Calculated properties

Calculations on Si3ZrO8 (space group Cmmm) with DFT (r2SCAN) yield a ΔE_f of -2.3 eV/atom.
With DFT (PBEsol), we obtain for rock-salt HfN (space group Fm-3m) a mean density of states in a window of roughly ±0.2 eV centred on E_F of 0.302 states/eV per atom and a ⟨v_F⟩ of 10.99 10⁵ m/s.